RPBE on rescaled r2SCAN geometries gives the N-S pair, with N interstitial and S substituting off-center for Al, in aluminum (Al) in Fm-3m, No. 225 (108-site cell, d(N–S) = 3.49 Å, 1 host neighbor in common, CN(N–Al) = 4, CN(S–Al) = 3) (remark: not checked against measurements; takes r2SCAN's k-mesh correction, which is too large for this functional; may include binding to the vacancy beside S) a binding energy (positive if they attract) of 0.162 eV. RPBE on rescaled r2SCAN geometries gives the substitutional-interstitial Mn-H pair (Mn on the Cu site) in copper (Cu) in Fm-3m, No. 225 (108-atom host supercell) (remark: not checked against measurements) a binding energy (of the most stable configuration found, positive if they attract) of 0.044 eV. RPBE on r2SCAN+rVV10 geometries gives isolated Pb atom on a suspended pristine 1H-MoTe₂ monolayer (remark: the same calculation in r2SCAN+rVV10 missed its lab check) a binding energy (at its deepest site, against the free atom, positive if bound) of 0.66 eV and an energy relative to the free atom (at the transition state for passing through) of 3.39 eV. HSE06+rVV10 on r2SCAN+rVV10 geometries gives one W atom on free-standing monolayer 1T-SnS2 with two S vacancies, one in each face and as close as they can be (remark: the same calculation in r2SCAN+rVV10 missed its lab check; a lower state that displaces an atom of the sheet isn't counted) a binding energy (at its deepest site, against the free atom, positive if bound) of 6.63 eV and an energy relative to an adatom on the pristine sheet (at its deepest site) of -2.04 eV. RPBE on r2SCAN+rVV10 geometries predicts that one In atom on free-standing graphene with a divacancy whose 4 rim atoms are replaced by O (remark: the same calculation in r2SCAN+rVV10 missed its lab check) has a binding energy (at its deepest site, against the free atom, positive if bound) of 0.38 eV, an energy relative to the free atom (at the transition state for passing through) of 2.52 eV, an energy relative to an adatom on the pristine sheet (at its deepest site) of -0.01 eV and an energy relative to an adatom on the pristine sheet (at the transition state for passing through) of 2.89 eV. rev-vdW-DF2 on r2SCAN+rVV10 geometries gives Ca single atom + V_S(top) in free-standing 1H-MoS₂ monolayer (remark: the same calculation in r2SCAN+rVV10 missed its lab check) a binding energy (at its deepest site, against the free atom, positive if bound) of 3.60 eV and an energy relative to an adatom on the pristine sheet (at its deepest site) of -2.25 eV. r2SCAN+rVV10 gives one Pt atom on free-standing pristine monolayer InSe (remark: this method missed its lab check) a binding energy (at its deepest site, against the free atom, positive if bound) of 5.64 eV, an energy relative to the free atom (at the transition state for passing through) of -3.59 eV, an energy relative to bulk Pt (at its deepest site) of 0.47 eV and an energy relative to bulk Pt (at the transition state for passing through) of 2.52 eV. rev-vdW-DF2 on r2SCAN+rVV10 geometries gives single Mo atom on freestanding 1H-MoSe₂ monolayer with two adjacent Se column vacancies (four Se atoms missing) (remark: the same calculation in r2SCAN+rVV10 missed its lab check) a binding energy (at its deepest site, against the free atom, positive if bound) of 5.64 eV, an energy relative to the free atom (at the transition state for passing through) of -4.79 eV, an energy relative to an adatom on the pristine sheet (at its deepest site) of -4.53 eV and an energy relative to an adatom on the pristine sheet (at the transition state for passing through) of -3.67 eV. RPBE on r2SCAN+rVV10 geometries predicts that a single Re adatom on free-standing monolayer h-BN containing a B monovacancy with its 3 edge atoms substituted by O (remark: the same calculation in r2SCAN+rVV10 missed its lab check; a second code binds it more weakly) has a binding energy (at its deepest site, against the free atom, positive if bound) of -0.07 eV. r2SCAN+rVV10 gives individual Mn atom on a substrate-free, vacancy-free h-BN single layer (remark: this method missed its lab check) a binding energy (at its deepest site, against the free atom, positive if bound) of 0.17 eV, an energy relative to the free atom (at the transition state for passing through) of 6.04 eV, an energy relative to bulk Mn (at its deepest site) of 3.29 eV and an energy relative to bulk Mn (at the transition state for passing through) of 9.50 eV. rev-vdW-DF2 on r2SCAN+rVV10 geometries predicts that one Sb atom on a free-standing 1H-WS₂ sheet with a WS3 vacancy complex cut from the top side, three S neighbours of the missing W being absent (remark: the same calculation in r2SCAN+rVV10 missed its lab check) has a binding energy (at its deepest site, against the free atom, positive if bound) of 2.70 eV, an energy relative to the free atom (at the transition state for passing through) of -1.30 eV, an energy relative to an adatom on the pristine sheet (at its deepest site) of -2.41 eV and an energy relative to an adatom on the pristine sheet (at the transition state for passing through) of -1.01 eV. rev-vdW-DF2 on r2SCAN+rVV10 geometries gives one Co atom on unsupported monolayer h-BN with a hole formed by removing one N and its three neighbours, its 6 rim atoms replaced with O (remark: the same calculation in r2SCAN+rVV10 missed its lab check) a binding energy (at its deepest site, against the free atom, positive if bound) of 0.48 eV, an energy relative to the free atom (at the transition state for passing through) of -0.03 eV, an energy relative to an adatom on the pristine sheet (at its deepest site) of 0.07 eV and an energy relative to an adatom on the pristine sheet (at the transition state for passing through) of 0.53 eV. rev-vdW-DF2 on r2SCAN+rVV10 geometries predicts that single Pd atom on freestanding pristine monolayer 1T-PtSe₂ (remark: the same calculation in r2SCAN+rVV10 missed its lab check) has a binding energy (at its deepest site, against the free atom, positive if bound) of 2.43 eV. rev-vdW-DF2 on r2SCAN+rVV10 geometries gives one H atom on free-standing monolayer 1H-WS2 with one S vacancy in the upper face (remark: barely checked against measurements) a binding energy (at its deepest site, against the free atom, positive if bound) of 2.48 eV and an energy relative to ½ H2 (at its deepest site) of -0.060 eV. r2SCAN+rVV10 predicts that an isolated Pd adatom on free-standing 1H-phase monolayer MoS₂ with one S vacancy in the top surface, strained biaxially by +2% (tensile) (remark: this method missed its lab check) has a binding energy (at its deepest site, against the free atom, positive if bound) of 4.71 eV, an energy relative to the free atom (at the transition state for passing through) of 0.25 eV, an energy relative to bulk Pd (at its deepest site) of -0.27 eV, an energy relative to bulk Pd (at the transition state for passing through) of 4.68 eV, an energy relative to an adatom on the pristine sheet (at its deepest site) of -1.94 eV and an energy relative to an adatom on the pristine sheet (at the transition state for passing through) of 3.02 eV. HSE06+rVV10 on r2SCAN+rVV10 geometries predicts that isolated Cu atom on substrate-free 1T-PtSe₂ single layer with a cross-layer Se vacancy pair on nearest-neighbour top and bottom sites (remark: the same calculation in r2SCAN+rVV10 missed its lab check) has a binding energy (at its deepest site, against the free atom, positive if bound) of 3.65 eV and an energy relative to an adatom on the pristine sheet (at its deepest site) of -1.94 eV. r2SCAN+rVV10 predicts that free-standing monolayer 1H-MoS₂ with three empty S columns encircling one ring and one adsorbed Fe atom (remark: this method missed its lab check) has a binding energy (at its deepest site, against the free atom, positive if bound) of 4.73 eV, an energy relative to the free atom (at the transition state for passing through) of -3.25 eV, an energy relative to bulk Fe (at its deepest site) of 0.16 eV, an energy relative to bulk Fe (at the transition state for passing through) of 1.63 eV, an energy relative to an adatom on the pristine sheet (at its deepest site) of -2.65 eV and an energy relative to an adatom on the pristine sheet (at the transition state for passing through) of -1.18 eV. RPBE on r2SCAN+rVV10 geometries predicts that one Ti atom on free-standing monolayer 1H-MoS2 with two S vacancies, one in each face and as close as they can be, at 6% biaxial tension (remark: the same calculation in r2SCAN+rVV10 missed its lab check) has a binding energy (at its deepest site, against the free atom, positive if bound) of 5.01 eV and an energy relative to an adatom on the pristine sheet (at its deepest site) of -2.33 eV. PBEsol on rescaled r2SCAN geometries predicts that the Mo-O pair (Mo on Al's site and interstitial O) in CuAl2 in I4/mcm (θ phase structure, 96-site supercell, 3.88 Å apart, sharing no host neighbours, O beside 4 Al) (remark: not checked against measurements; the interaction reaches far, so further shells and periodic images may matter) has a binding energy (positive if they attract) of -0.069 eV. r2SCAN+rVV10 predicts that a single Ir adatom on free-standing pristine monolayer h-BN under 4% biaxial tensile strain (remark: this method missed its lab check) has a binding energy (at its deepest site, against the free atom, positive if bound) of 1.32 eV, an energy relative to the free atom (at the transition state for passing through) of 2.17 eV, an energy relative to bulk Ir (at its deepest site) of 6.26 eV and an energy relative to bulk Ir (at the transition state for passing through) of 9.75 eV. r²SCAN predicts that the substitutional In-Rh pair (both on Ag sites) in elemental silver (Ag) in Fm-3m, No. 225 (108-atom host supercell) (remark: this method missed its lab check on indium's pairs in Cu and Ag) has a binding energy (of the most stable configuration found, positive if they attract) of 0.213 eV. r2SCAN+rVV10 gives one Co atom on free-standing graphene with a four-atom hole (one C and its three neighbours) whose 6 rim atoms each carry one H (remark: this method missed its lab check) a binding energy (at its deepest site, against the free atom, positive if bound) of 2.04 eV, an energy relative to the free atom (at the transition state for passing through) of -1.21 eV, an energy relative to bulk Co (at its deepest site) of 2.86 eV, an energy relative to bulk Co (at the transition state for passing through) of 3.69 eV, an energy relative to an adatom on the pristine sheet (at its deepest site) of -1.21 eV and an energy relative to an adatom on the pristine sheet (at the transition state for passing through) of -0.38 eV. r2SCAN+rVV10 gives isolated Bi atom on a suspended pristine 1H-WSe₂ monolayer (remark: this method missed its lab check) a binding energy (at its deepest site, against the free atom, positive if bound) of 0.29 eV, an energy relative to the free atom (at the transition state for passing through) of 6.44 eV, an energy relative to bulk Bi (at its deepest site) of 2.26 eV and an energy relative to bulk Bi (at the transition state for passing through) of 8.99 eV. HSE06+rVV10 on r2SCAN+rVV10 geometries predicts that single-atom Mn on a free-standing graphene monolayer with a C divacancy (remark: the same calculation in r2SCAN+rVV10 missed its lab check) has a binding energy (at its deepest site, against the free atom, positive if bound) of 4.60 eV, an energy relative to the free atom (at the transition state for passing through) of -4.37 eV, an energy relative to an adatom on the pristine sheet (at its deepest site) of -4.57 eV and an energy relative to an adatom on the pristine sheet (at the transition state for passing through) of -4.33 eV. RPBE on r2SCAN+rVV10 geometries predicts that one Rh atom on free-standing pristine monolayer GaS (remark: the same calculation in r2SCAN+rVV10 missed its lab check) has a binding energy (at its deepest site, against the free atom, positive if bound) of 3.88 eV. HSE06+rVV10 on r2SCAN+rVV10 geometries gives one Li atom on free-standing graphene with a 21.8° tilt boundary of pentagons and heptagons (remark: the same calculation in r2SCAN+rVV10 missed its lab check) a binding energy (at its deepest site, against the free atom, positive if bound) of 1.87 eV, an energy relative to the free atom (at the transition state for passing through) of 1.56 eV, an energy relative to an adatom on the pristine sheet (at its deepest site) of -0.54 eV and an energy relative to an adatom on the pristine sheet (at the transition state for passing through) of 2.89 eV. RPBE on r2SCAN+rVV10 geometries gives one Ru atom on free-standing monolayer 1H-MoS2 with two S vacancies, one in each face and as close as they can be, at 2% biaxial tension (remark: the same calculation in r2SCAN+rVV10 missed its lab check) a binding energy (at its deepest site, against the free atom, positive if bound) of 4.06 eV, an energy relative to the free atom (at the transition state for passing through) of -2.42 eV, an energy relative to an adatom on the pristine sheet (at its deepest site) of -1.70 eV and an energy relative to an adatom on the pristine sheet (at the transition state for passing through) of -0.06 eV. r2SCAN+rVV10 on rev-vdW-DF2 geometries gives isolated Mn atom on a suspended pristine 1H-NbS₂ monolayer (remark: this method missed its lab check; noisy, as this method makes the sheet falsely magnetic) a binding energy (at its deepest site, against the free atom, positive if bound) of 3.72 eV and an energy relative to the free atom (at the transition state for passing through) of 0.26 eV. rev-vdW-DF2 on r2SCAN+rVV10 geometries predicts that one V atom on free-standing monolayer h-BN with a six-atom hole (one ring) (remark: the same calculation in r2SCAN+rVV10 missed its lab check) has a binding energy (at its deepest site, against the free atom, positive if bound) of 6.00 eV and an energy relative to an adatom on the pristine sheet (at its deepest site) of -5.23 eV. HSE06+rVV10 on r2SCAN+rVV10 geometries gives one Ru atom on free-standing monolayer 1H-MoTe2 with O in place of one Te of the upper face (remark: the same calculation in r2SCAN+rVV10 missed its lab check) a binding energy (at its deepest site, against the free atom, positive if bound) of 4.12 eV, an energy relative to the free atom (at the transition state for passing through) of -2.09 eV, an energy relative to an adatom on the pristine sheet (at its deepest site) of -1.66 eV and an energy relative to an adatom on the pristine sheet (at the transition state for passing through) of 0.37 eV. rev-vdW-DF2 gives isolated Nb atom on a suspended pristine 1H-NbS₂ monolayer (remark: the same calculation in r2SCAN+rVV10 missed its lab check) a binding energy (at its deepest site, against the free atom, positive if bound) of 7.43 eV, an energy relative to the free atom (at the transition state for passing through) of -4.80 eV, an energy relative to bulk Nb (at its deepest site) of -0.08 eV and an energy relative to bulk Nb (at the transition state for passing through) of 2.54 eV. r2SCAN+rVV10 gives one Au atom on free-standing monolayer 1T-HfS2 with two S vacancies, one in each face and as close as they can be (remark: this method missed its lab check) a binding energy (at its deepest site, against the free atom, positive if bound) of 4.64 eV, an energy relative to the free atom (at the transition state for passing through) of -3.23 eV, an energy relative to bulk Au (at its deepest site) of -0.83 eV, an energy relative to bulk Au (at the transition state for passing through) of 0.59 eV, an energy relative to an adatom on the pristine sheet (at its deepest site) of -3.41 eV and an energy relative to an adatom on the pristine sheet (at the transition state for passing through) of -1.99 eV.